Simulation summary

SmCu₂Ga₂ in I4/mmm by r²SCAN => bulk modulus B 101 GPa
Na3NbO4 in C2/m, (110) surface by r2SCAN+rVV10 => surface energy 0.9 J m⁻²